{"formula": "BaFeO4", "sg": "Pnma", "case": "compare: mixture", "xc": "BEEF-vdW", "formation energy calculated with the BEEF-vdW functional [eV atom⁻¹]": -1.828, "formation energy uncertainty from the BEEF-vdW ensemble [eV atom⁻¹]": 0.228, "ensemble spread of the energy of decomposition into competing phases [meV/atom]": 91, "proportion of ensemble members predicting it to be more stable than the competing-phase mixture [%]": 94}
{"formula": "CsLiScIn3", "sg": "P4/nmm", "xc": "r2SCAN+rVV10", "density [g/cc]": 4.25, "energy relative to the most stable decomposition products [meV/atom]": 149, "crystal binding energy relative to isolated atoms [eV atom⁻¹]": 2.69, "Fermi-level density of states [per eV per atom]": 0.46}
{"formula": "GdDy3Ni4", "sg": "Pm", "case": "(20-1) surface", "xc": "DFT (r2SCAN)", "surface energy σ [J m⁻²]": 1.25}
{"formula": "hexagonal Zr₂Fe₃Al", "sg": "P6₃/mmc, #194", "xc": "DFT (r2SCAN)", "net magnetization [Bohr magnetons per atom]": 0.00}
{"formula": "tetragonal SrSiP₂", "sg": "I-42d, #122", "xc": "DFT (r2SCAN)", "density [g/cc]": 3.21, "energy relative to the most stable decomposition products [meV/atom]": 16, "crystal binding energy relative to isolated atoms [eV atom⁻¹]": 4.14}
{"formula": "hexagonal calcium polonide", "sg": "P6₃/mmc, #194", "case": "Hᵢ", "xc": "r2SCAN, against HSE06's band edges", "position of the defect's donor level below E_CBM [eV]": 1.37, "distance of the deepest charge transition level from the closer band edge [eV]": 0.85, "acceptor level above the VBM [eV]": 0.85, "ΔE_form(H_i, q = +1) at the VBM [eV]": 1.36}
{"formula": "rhombohedral SnF₃", "sg": "R-3, #148", "xc": "hybrid DFT (HSE06)", "calculated direct gap Eg^dir [eV]": 4.74}
{"formula": "NdIrIn", "sg": "P-62m", "xc": "DFT (r2SCAN)", "modulus of elasticity in shear [GPa]": 36, "elastic modulus [GPa]": 98}